We ran DFT (r2SCAN) on Mg2Au3Sb [#164] and found that its DOS near EF (about ±0.2 eV) is 0.279 states/eV per atom, its direction-averaged Drude plasma frequency is 6.461 eV, its in-plane Drude plasma frequency is 5.923 eV, its Drude plasma energy ħω_p along the c axis is 7.421 eV, its mean ρ0 × λ over crystal directions is 12.82 10⁻¹⁶ Ω m² and its resistivity–mean free path product in the basal plane is 14.71 10⁻¹⁶ Ω m².
We ran r²SCAN+rVV10 on NbTi4Mo [P3m1] and found that its DOS near EF (about ±0.2 eV) is 1.371 states/eV per atom.
We ran DFT (LDA) on MgTiCuZn [#216] and found that its DOS near EF (about ±0.2 eV) is 0.534 states/eV per atom and its mean Fermi velocity ⟨vF⟩ is 4.200 10⁵ m/s.
We ran DFT (r2SCAN) on SrLaO4 [Cm] (+0.75% biaxial strain in the (100) plane) (remark: doubtful: the average over energy may be far from the value at the Fermi level itself, and can even change the other way) and found that its DOS near EF (about ±0.2 eV) is 1.159 states/eV per atom.
We ran DFT-PBEsol on CrGa2O4 [#164] and found that its DOS near EF (about ±0.2 eV) is 0.321 states/eV per atom, its spin polarisation of the electronic states near the Fermi level is 74.20 % and its largest single-site spin moment (m_max) is 3.518 μ_B.
When LaPtSiN [#129] is calculated with WC, the DOS near EF (about ±0.2 eV) is 0.405 states/eV per atom.
When Fe2CoZn [P4mm] is calculated with DFT-PBEsol, the DOS near EF (about ±0.2 eV) is 0.949 states/eV per atom, the mean Fermi velocity ⟨vF⟩ is 1.976 10⁵ m/s, the spin polarisation of the electronic states near the Fermi level is -54.77 %, the Voigt–Reuss–Hill shear modulus is 57.05 GPa, the E_VRH is 154.4 GPa and the single-crystal elastic constant C11 is 184.7 GPa.
We ran hybrid DFT (HSE06) on TiMoNiAu [#99] and found that its DOS near EF (about ±0.2 eV) is 1.015 states/eV per atom and its mean Fermi velocity ⟨vF⟩ is 2.107 10⁵ m/s.
We ran DFT (LDA) on HfTiSe2Te2 [#6] (under biaxial strain of +1.5% in the (100) plane, other dimensions fixed) and found that its DOS near EF (about ±0.2 eV) is 0.345 states/eV per atom.
When YP2 [#191] is calculated with DFT-PBEsol, the DOS near EF (about ±0.2 eV) is 0.373 states/eV per atom and the mean Fermi velocity ⟨vF⟩ is 9.406 10⁵ m/s.
We ran PBEsol+SOC on CoNi7 [#225] (lattice parameters set to CoIr7 values) and found that its DOS near EF (about ±0.2 eV) is 2.097 states/eV per atom, its largest single-site spin moment (m_max) is 1.985 μ_B and its magnitude of the largest atomic orbital magnetic moment is 0.150 μ_B.
We ran hybrid DFT (HSE06) on Ta4Au [#87] ((110)-plane biaxial strain: -1%) and found that its DOS near EF (about ±0.2 eV) is 0.666 states/eV per atom, its strain energy Es is 2.653 meV/atom and its mean in-plane normal stress in the tension-positive convention is -2.566 GPa.